{"compound": "Al7P2As2Sb3", "space_group": "I-4m2", "method": "r2SCAN", "electron effective mass [m_e]": 0.26}
{"compound": "K2Li2Cd2Se3S", "space_group": "C2", "method": "r²SCAN+D3(BJ)", "electron effective mass [m_e]": 0.23}
{"compound": "RbCuCl₂", "space_group": "P4/nmm, No. 129", "method": "PBEsol", "electron effective mass [m_e]": 0.32}
{"compound": "Cs₂Na₂HgSb₂", "space_group": "R-3m, No. 166", "method": "LDA", "electron effective mass [m_e]": 0.26}
{"compound": "Ba2Zn3CdO6", "space_group": "C2", "method": "WC", "electron effective mass [m_e]": 0.27}
{"compound": "ordered CuGa₂AsSe₁.₅S₀.₅", "space_group": "C2, No. 5", "method": "r²SCAN+D3(BJ)", "electron effective mass [m_e]": 0.07}
{"compound": "ordered CsLiSe₀.₅Te₀.₅", "space_group": "P4mm, No. 99", "method": "MS-PBEl", "electron effective mass [m_e]": 0.30}
{"compound": "SbScO3", "space_group": "R3m", "method": "vdW-DF-cx", "electron effective mass [m_e]": 0.55}
{"compound": "Ge₂NiF₆", "space_group": "P-3, No. 147", "method": "LDA", "electron effective mass [m_e]": 2.18}
{"compound": "ordered Rb₀.₅Cs₀.₅ScSe₂", "space_group": "P-6m2, No. 187", "method": "mTASK", "electron effective mass [m_e]": 0.83}
{"compound": "ZnSnPAs", "space_group": "I2₁2₁2₁, No. 24", "method": "PBEsol", "electron effective mass [m_e]": 0.03}
{"compound": "ordered AuIn₀.₅Al₀.₅SSe", "space_group": "P1, No. 1", "method": "r²SCAN+SOC", "electron effective mass [m_e]": 0.62}